Crystal	Space group	Functional	Remark	Formation energy [eV/atom]	experiment
MoSnS2Te2	P-6m2	LDA	doubtful: it includes the strain energy of another functional's geometry	-0.27	-
CdGeO2Cl2	Pmm2	LDA	-	-1.29	-
BaTiS3	P63/mmc	PET-OMat-S (machine-learned potential)	-	-1.66	-
MgCdSn2O4	P4mm	r²SCAN	doubtful: it includes the strain energy of another functional's geometry	-1.53	-
HfMoS5	Pmn21	PBE	doubtful: it includes the strain energy of another functional's geometry	-0.59	-
Cu4SiCS6	C2	PBEsol	-	-0.13	-
Ta3VO10	Pm	r²SCAN	-	-2.91	-
4H-ZnS	P63mc	PBE+D3(BJ)	doubtful: it includes the strain energy of another functional's geometry	-0.87	ZnS (phase not stated): formation enthalpy -48.5 kcal/mol, or -1.05 eV/atom (298 K)
HoCo2BSi	Cmcm	PBE	-	-0.59	-
HfGeTi2Se8	Pmm2	r2SCAN+rVV10	-	-0.94	-
Cu2GaScO4	P-3m1	MACE-MPA-0 (machine-learned potential)	-	-1.97	-
Th2Ge	I4/mcm	PET-MAD-S 1.6 (machine-learned potential)	-	-0.65	-
GeSi4C5	R3m	optB88-vdW	-	0.55	-
ScLiSn	F-43m	PET-MAD-S 1.6 (machine-learned potential)	-	-0.40	-
La2FeAlO6	C2/m	RPBE	doubtful: it includes the strain energy of another functional's geometry	-2.75	-
AgNaO	P4/nmm	MACE-MPA-0 (machine-learned potential)	-	-0.63	-
O3-NaVS2	-	MACE-MPA-0 (machine-learned potential)	-	-1.02	-
LaSi2	P4132	PBEsol	-	-0.52	LaSi2 (I41/amd): formation enthalpy -44.4 kcal/mol (298 K)
Ta2Si4CGe5	P3m1	PBE	-	0.45	-
Sn4Ta4C5Ge3	P3m1	PET-OMat-S (machine-learned potential)	doubtful: it includes the strain energy of another functional's geometry	0.39	-
Pb2HfTiO6	Imm2	PBE	-	-2.38	-
rock-salt NbC	Fm-3m	PET-OMAD-S (machine-learned potential)	-	-0.63	formation enthalpy -138.9 kJ/mol (298 K)
Ta2Nb3C5	C2/m	PBEsol	-	-0.66	-
Sc3InAl2N6	Cm	LDA	doubtful: it includes the strain energy of another functional's geometry	-1.82	-
Pb2ZrTiO6	Pmm2	LDA	doubtful: it includes the strain energy of another functional's geometry	-2.62	-
Cu2Se	Cmcm	r²SCAN	-	-0.08	Cu2Se (α): formation enthalpy -59.3 kJ/mol (298.15 K, direct synthesis calorimetry)
SrCaRu2O6	I-42m	PBEsol	doubtful: it includes the strain energy of another functional's geometry	-1.89	-
Na2KS3	Amm2	PBE	-	-0.85	-
Ta2FeNiS2	Pm	PBEsol	doubtful: it includes the strain energy of another functional's geometry	-0.46	-
Ca2ZrRuO6	P4/mmm	SevenNet-0 (machine-learned potential)	not the ground state	-2.37	-
LiBiHf2O6	P4/mmm	SevenNet-0+D3(BJ) (machine-learned potential)	-	-2.64	-
B2 NiMn	Pm-3m	PBEsol	-	0.03	-